First-principles data

ωB97M-V/SMD//B3LYP-D4 with 12 explicit outer waters run on [Ge(C3H2O4)(H2O)](aq), trigonal pyramidal, singlet, ligand bound by 2 carboxyl O; ligand, in any protonation state: malonate finished: sum of IAO charges on the outer-shell water molecules = 0.04 e
ωB97M-V/SMD//B3LYP-D4 with 12 explicit outer waters run on aqueous [Ru(C6H4O2)2(OH)(H2O)]²⁻, octahedral, doublet, ligand bound by 4 phenolic O; ligand, in any protonation state: catecholate finished: sum of IAO charges on the outer-shell water molecules = -0.62 e
ωB97M-V/SMD//B3LYP-D4 with 12 explicit outer waters run on [Mn(SO4)(H2O)5]⁺(aq), octahedral, quintet, ligand bound by 1 sulfuryl O; ligand, in any protonation state: sulfate finished: sum of IAO charges on the outer-shell water molecules = 0.54 e
ωB97M-V/SMD//B3LYP-D4 with 12 explicit outer waters run on [As(H2PO4)2(OH)4]⁻(aq), octahedral, singlet, ligand bound by 2 phosphoryl O, protonated at phosphoryl O ×4; ligand, in any protonation state: phosphate finished: sum of IAO charges on the outer-shell water molecules = 0.04 e
ωB97M-V/SMD//B3LYP-D4 with 12 explicit outer waters run on aqueous-phase [Mo(C2H4NO2)(H2O)4]2+, octahedral, quartet, ligand bound by 1 amine N and 1 carboxyl O; ligand, in any protonation state: glycinate finished: sum of IAO charges on the outer-shell water molecules = 0.56 e
ωB97M-V/SMD//B3LYP-D4 with 12 explicit outer waters run on [MoO(H2PO4)(OH)2(H2O)2](aq), octahedral, doublet, ligand bound by 1 phosphoryl O, protonated at phosphoryl O ×2; ligand, in any protonation state: phosphate finished: sum of IAO charges on the outer-shell water molecules = 0.19 e
ωB97M-V/SMD//B3LYP-D4 with 12 explicit outer waters run on aqueous [Mn(H3SiO4)(OH)(H2O)4], octahedral, sextet, ligand bound by 1 O, protonated at O ×3; ligand, in any protonation state: silicate finished: sum of IAO charges on the outer-shell water molecules = 0.04 e
ωB97M-V/SMD//B3LYP-D4 with 12 explicit outer waters run on Ru(C10H12N2O8)(OH)²⁻ (aq), octahedral, doublet, ligand bound by 2 amine N and 3 carboxyl O; ligand, in any protonation state: ethylenediaminetetraacetate finished: sum of IAO charges on the outer-shell water molecules = -0.70 e
ωB97M-V/SMD//B3LYP-D4 with 12 explicit outer waters run on aqueous [Hf(C6H5O3)(OH)(H2O)4]²⁺, pentagonal bipyramidal, singlet, ligand bound by 1 carbonyl O and 1 phenolic O; ligand, in any protonation state: maltolate finished: sum of IAO charges on the outer-shell water molecules = 0.54 e
ωB97M-V/SMD//B3LYP-D4 with 12 explicit outer waters run on [Ce(H2P2O7)(H2O)7]⁺(aq), capped square antiprismatic, doublet, ligand bound by 2 phosphoryl O, protonated at phosphoryl O ×2; ligand, in any protonation state: pyrophosphate finished: sum of IAO charges on the outer-shell water molecules = 0.36 e
ωB97M-V/SMD//B3LYP-D4 with 12 explicit outer waters run on [In(H3SiO4)2(H2O)5]⁺(aq), pentagonal bipyramidal, singlet, ligand bound by 2 O, protonated at O ×6; ligand, in any protonation state: silicate finished: sum of IAO charges on the outer-shell water molecules = 0.60 e
ωB97M-V/SMD//B3LYP-D4 with 12 explicit outer waters run on [La(C2O4)2(H2O)4]⁻(aq), dodecahedral, singlet, ligand bound by 4 carboxyl O; ligand, in any protonation state: oxalate finished: sum of IAO charges on the outer-shell water molecules = -0.10 e
ωB97M-V/SMD//B3LYP-D4 with 12 explicit outer waters run on [Al(C2H4NO2)3](aq), octahedral, singlet, ligand bound by 3 amine N and 3 carboxyl O; ligand, in any protonation state: glycinate finished: sum of IAO charges on the outer-shell water molecules = -0.18 e
ωB97M-V/SMD//B3LYP-D4 with 12 explicit outer waters run on TaO(C3H2O4)(OH)3²⁻ (aq), octahedral, singlet, ligand bound by 2 carboxyl O; ligand, in any protonation state: malonate finished: sum of IAO charges on the outer-shell water molecules = -0.41 e
ωB97M-V/SMD//B3LYP-D4 with 12 explicit outer waters run on [Ca(C6H6O7)(H2O)5](aq), dodecahedral, singlet, ligand bound by 1 alcohol OH and 2 carboxyl O, protonated at carboxyl O and coordinated alcohol O; ligand, in any protonation state: citrate finished: sum of IAO charges on the outer-shell water molecules = -0.07 e
ωB97M-V/SMD//B3LYP-D4 with 12 explicit outer waters run on aqueous [Sn(C6H5O2)(H2O)2]⁺, seesaw, singlet, ligand bound by 1 phenolic O and 1 phenolic OH, protonated at coordinated phenolic O; ligand, in any protonation state: catecholate finished: sum of IAO charges on the outer-shell water molecules = 0.30 e
ωB97M-V/SMD//B3LYP-D4 with 12 explicit outer waters run on [Y(C2H4NO2)(OH)(H2O)5]⁺(aq), dodecahedral, singlet, ligand bound by 1 amine N and 1 carboxyl O; ligand, in any protonation state: glycinate finished: sum of IAO charges on the outer-shell water molecules = 0.21 e
ωB97M-V/SMD//B3LYP-D4 with 12 explicit outer waters run on aqueous-phase [Bi(C2H7NO)(OH)(H2O)3]2+, pentagonal pyramidal, singlet, ligand bound by 1 alcohol OH and 1 amine N, protonated at coordinated alcohol O; ligand, in any protonation state: ethanolamine finished: sum of IAO charges on the outer-shell water molecules = 0.29 e
ωB97M-V/SMD//B3LYP-D4 with 12 explicit outer waters run on aqueous [Sn(C2H7O7P2)(H2O)3]⁺, seesaw, singlet, ligand bound by 1 phosphoryl O, protonated at alcohol O and phosphoryl O ×3; ligand, in any protonation state: 1-hydroxyethane-1,1-diphosphonate finished: sum of IAO charges on the outer-shell water molecules = 0.36 e
ωB97M-V/SMD//B3LYP-D4 with 12 explicit outer waters run on Hf(H3SiO4)2(OH)4²⁻ (aq), octahedral, singlet, ligand bound by 2 O, protonated at O ×6; ligand, in any protonation state: silicate finished: sum of IAO charges on the outer-shell water molecules = -0.46 e
ωB97M-V/SMD//B3LYP-D4 with 12 explicit outer waters run on aqueous-phase [Sc(C3H3O4)(H2O)5]2+, pentagonal bipyramidal, singlet, ligand bound by 2 carboxyl O, protonated at carboxyl O; ligand, in any protonation state: malonate finished: sum of IAO charges on the outer-shell water molecules = 0.78 e